First-principles data

According to GGA-PBEsol, LaYMgGa (P4mm, no. 99) has an enthalpy of formation of -0.4 eV/atom.

According to BLYP, AgCu2 (Cmcm, no. 63) (remark: doubtful: it includes the strain energy of another functional's geometry) has an enthalpy of formation of 0.1 eV/atom.

According to OFR2, Hf2HgN (P63/mmc, no. 194) has an enthalpy of formation of -1.1 eV/atom.

According to r2SCAN+rVV10+SOC, Pb5SnSe6 (P4/mmm, no. 123) has an enthalpy of formation of -0.5 eV/atom.

According to MACE-MPA-0 (machine-learned potential), Rh8CuNi (P4/mmm, no. 123) (1:1 superlattice) has an enthalpy of formation of 0.0 eV/atom.

According to PET-OMAD-S (machine-learned potential), ordered Pb2CdSe1.5S1.5 (Pmmn, no. 59) (2:2 superlattice) has an enthalpy of formation of -0.5 eV/atom.

Experiment gives MnMoO4 (C2/m) a formation enthalpy of -1192 kJ/mol (298 K). According to SCAN+rVV10, wolframite-type MnMoO4 (remark: not the ground state; doubtful: it includes the strain energy of another functional's geometry) has an enthalpy of formation of -2.2 eV/atom.

At the PET-MAD-S 1.6 (machine-learned potential) level, Ba2PtCuSb2 (P-6m2, no. 187) shows an enthalpy of formation of -1.0 eV/atom.